First-principles data

ZnHgMg₂Se₄ (space group P3m1) by rev-vdW-DF2 (remark: doubtful: it includes the strain energy of another functional's geometry) => formation enthalpy -0.79 eV per atom